First-principles data

| Compound | Space group | Case | Method | Remark | Result |
|---|---|---|---|---|---|
| reaction GeH2Br2(g) + e⁻ → GeH2Br(g) + Br⁻(g) | - | - | B2GP-PLYP-D3(BJ)//ωB97X-D3(BJ) | not checked against measurements | 0 K thermochemical threshold energy 0.20 eV |
| carbon | Fd-3m | point defect N(C), charge +1, no free-carrier scattering, 1e20 defects/cm³ | HSE06 (partly with r²SCAN force constants) + T-matrix and Boltzmann transport | the same calculation in r2SCAN missed its lab check on dopants that give free carriers | lattice thermal conductivity at 300 K with defect scattering from the mass difference only 2500 W m⁻¹ K⁻¹; phonon thermal conductivity at 300 K with defect-induced force-constant changes but no mass difference 2270 W m⁻¹ K⁻¹ |
| Cl on O's site in amorphous InGaZnO4 | - | at an O site originally bonded to Ga at 1.82 Å, Zn at 2.01 Å, In at 2.11 Å | HISS | a learned potential made the glass; not checked against measurements; one site in one model | reaction energy for filling the oxygen vacancy with ½Cl2 (charge state 0 → +1, Fermi level at the CBM, negative if favorable) -1.50 eV; reaction energy for filling the oxygen vacancy with ½Cl2 (charge state +2 → +1, Fermi level at the CBM, negative if favorable) -2.46 eV |
| Ag-substituted Σ5 (310)[001] STGB (Al site) of CsCl-type NiAl | - | 3.86 solute atoms per nm² | r²SCAN + Landauer transport | this method missed its lab check on pure metals' clean boundaries; the solute changed the boundary's structure; may not be converged | increase in resistance-area product over the clean boundary 0.113 fΩ m²; specific resistance (resistance × area) 0.688 fΩ m²; 1 − T̄ (T̄ = mean electron transmission probability) 40.8 %; Landauer conductance per unit area 0.5925 ×10¹⁵ S/m² |
| diamond cubic Si | Fd-3m | Ru on Si's site | DD-RSH-CAM | a further charge may be stable | sole stable charge state 0.00 e |
| amorphous mixed oxide of indium, gallium and zinc in the atomic proportions 3:1:1 | - | O atom (neighbours Ga at 1.88 Å (which has 4 O), Zn at 2.17 Å (4 O), In at 2.20 Å (6 O), In at 2.23 Å (5 O); 2.69 Å from the defect) at an O vacancy (charge +2; the missing O was bonded to 3 In and 1 Ga; nearest metals Ga at 2.1 Å, In at 2.5 Å, In at 2.5 Å, In at 2.7 Å and In at 3.3 Å) | HSE06 on r²SCAN geometries | such values missed their lab check; a learned potential made the glass | electric quadrupole coupling constant C_Q of the O-17 nucleus -2.78 MHz; electric-field-gradient (EFG) asymmetry η 0.67 |
| L12 HfRh3 | - | - | r2SCAN meta-GGA | not checked against measurements | Sharvin conductance per unit area through the (001) plane 0.991 ×10¹⁵ S/m²; Sharvin conductance per unit area through the (110) plane 1.00 ×10¹⁵ S/m²; Sharvin conductance per unit area through the (111) plane 1.03 ×10¹⁵ S/m²; direction-averaged specific Sharvin conductance 1.01 ×10¹⁵ S/m² |
| the reaction NiCp(NO)(g) + Si2H6(g) → NiSi2(s) + 2 C2H2(g) + CO(g) + 2 H2(g) + NH3(g) | - | - | rev-vdW-DF2 | this method missed its lab check, putting depositions too far uphill | ΔE_rxn (electronic) 1.02 eV; ΔG at 200 °C with each gas at 1 bar -1.74 eV; ΔG at 300 °C with each gas at 1 bar -2.29 eV; ΔG at 400 °C with each gas at 1 bar -2.84 eV |